CuAu-ordered In0.5Ga0.5P, neutral gallium-site vacancy, 32-site supercell, all Δμ = 0 relative to the elemental phases / GGA-PBEsol (remark: doubtful: it includes the strain energy of another functional's geometry) / formation energy E_f 4.4 eV
monoclinic InGa3AlAs5 (Cm), neutral gallium-site vacancy (site 3 of 3), 30-site supercell, all Δμ = 0 relative to the elemental phases / GGA-PBE (remark: doubtful) / formation energy E_f 3.2 eV